DFT results

r²SCAN gives Hf2TiRu3 in P4/mmm a volume-normalized absorption cross section of a small nanosphere in water (400–700 nm) of 8.5 μm²/μm³ and a volume-normalized absorption cross section of a small nanosphere in water (700–1350 nm) of 4.0 μm²/μm³.
r²SCAN predicts that palladium indium germanide (PdIn6Ge2) in P-62m has a volume-normalized absorption cross section of a small nanosphere in water (400–700 nm) of 7.8 μm²/μm³ and a volume-normalized absorption cross section of a small nanosphere in water (700–1350 nm) of 1.9 μm²/μm³.
r²SCAN gives barium strontium niobium oxide (Ba4SrNb3O12) in Im-3m a volume-normalized absorption cross section of a small nanosphere in water (400–700 nm) of 0.36 μm²/μm³ and a volume-normalized absorption cross section of a small nanosphere in water (700–1350 nm) of 3.0 μm²/μm³.
r²SCAN predicts that Hf3Mn3Ge2Si in P-62m has a volume-normalized absorption cross section of a small nanosphere in water (400–700 nm) of 14 μm²/μm³ and a volume-normalized absorption cross section of a small nanosphere in water (700–1350 nm) of 4.6 μm²/μm³.
r²SCAN+rVV10 gives intermetallic Y4Cu3Bi8 in P-4m2 a volume-normalized absorption cross section of a small nanosphere in water (400–700 nm) of 14 μm²/μm³ and a volume-normalized absorption cross section of a small nanosphere in water (700–1350 nm) of 5.9 μm²/μm³.
r²SCAN predicts that intermetallic Y2Mg3Rh2 in C2/m has a volume-normalized absorption cross section of a small nanosphere in water (400–700 nm) of 19 μm²/μm³ and a volume-normalized absorption cross section of a small nanosphere in water (700–1350 nm) of 6.0 μm²/μm³.
r²SCAN gives intermetallic Ca2Au6Sn3 in P-62m a volume-normalized absorption cross section of a small nanosphere in water (400–700 nm) of 23 μm²/μm³ and a volume-normalized absorption cross section of a small nanosphere in water (700–1350 nm) of 4.3 μm²/μm³.
r²SCAN predicts that intermetallic Y5Sn3 in P63/mcm has a volume-normalized absorption cross section of a small nanosphere in water (400–700 nm) of 17 μm²/μm³ and a volume-normalized absorption cross section of a small nanosphere in water (700–1350 nm) of 4.5 μm²/μm³.